Calculated properties

orthorhombic Ca2SiO4 (calcium orthosilicate) (Pna2_1, orthorhombic) by r2SCAN meta-GGA -> energy of formation -3.31 eV per atom [lab value: Ca2SiO4 (β (larnite), P21/c): formation enthalpy -3.339 eV/atom (298.15 K)]